Calculated properties

When BaS4Se2Ta2 in Cm is calculated with PET-MAD-S 1.6 (machine-learned potential), the bulk modulus B is 39 GPa.